| Compound | Case | Functional | Remark | Ratio of the Eckart tunneling-corrected to the uncorrected rate constant for the highest TS at 100 °C | Ratio of the Eckart tunneling-corrected to the uncorrected rate constant for the highest TS at 200 °C | Ratio of the Eckart tunneling-corrected to the uncorrected rate constant for the highest TS at 300 °C | Ratio of the Eckart tunneling-corrected to the uncorrected rate constant for the highest TS at 400 °C |
|---|---|---|---|---|---|---|---|
| gas-phase abstraction Ni(tmeda)Cl2 + H → Ni(CH3N(CH3)CH2CHN(CH3)CH3)Cl2 + H2 | tmeda: tetramethylethylenediamine | ωB97M-V//ωB97X-D3(BJ) | spin-contaminated | 1.9 | 1.5 | 1.3 | 1.2 |
| gas-phase reaction WF6 + SiH3OSiOSiH3 → W(SiF(OSiH3)2)F5 | second reactant: a molecular model of a twofold Si, which is a silylene; surface modeled: silica | ωB97M-V//ωB97X-D3(BJ) | - | 1 | 1 | 1 | 1 |